CaGa2Sb2O7 [R32]; HSE06; complexity factor of the electrons in HSE06 7.3; electron mass in HSE06, in the lightest direction 0.60 mₑ; least vertical distance from the electrons' band to the next, near its edge, in HSE06 1.23 eV; assured complexity factor of the electrons in HSE06 7.3; assured density-of-states mass of the electrons in HSE06 3.40 mₑ; least vertical distance from the electrons' band to the next, near its edge, in HSE06, up to 5 eV 1.23 eV
ordered Mg0.5Zn0.5Se [#122]; HSE06; complexity factor of the electrons in HSE06 1; electron mass in HSE06, in the lightest direction 0.18 mₑ; electron mass in HSE06, in the heaviest direction 0.18 mₑ; least vertical distance from the electrons' band to the next, near its edge, in HSE06 0.93 eV; assured complexity factor of the electrons in HSE06 1; assured density-of-states mass of the electrons in HSE06 0.18 mₑ
β-Sr2SiO4; HSE06; complexity factor of the electrons in HSE06 1; electron mass in HSE06, in the lightest direction 0.40 mₑ; electron mass in HSE06, in the heaviest direction 0.47 mₑ; least vertical distance from the electrons' band to the next, near its edge, in HSE06 1.03 eV; assured complexity factor of the electrons in HSE06 1; assured density-of-states mass of the electrons in HSE06 0.43 mₑ
Ga4HgSb4Te [#160]; HSE06; complexity factor of the electrons in HSE06 0.8; electron mass in HSE06, in the lightest direction 0.03 mₑ; electron mass in HSE06, in the heaviest direction 0.04 mₑ; least vertical distance from the electrons' band to the next, near its edge, in HSE06 0.20 eV; assured complexity factor of the electrons in HSE06 0.8; assured density-of-states mass of the electrons in HSE06 0.03 mₑ
CuPt-ordered GaAs0.5P0.5; HSE06; complexity factor of the electrons in HSE06 1.5; electron mass in HSE06, in the lightest direction 0.20 mₑ; electron mass in HSE06, in the heaviest direction 0.36 mₑ; least vertical distance from the electrons' band to the next, near its edge, in HSE06 0.05 eV; assured complexity factor of the electrons in HSE06 1; assured density-of-states mass of the electrons in HSE06 0.17 mₑ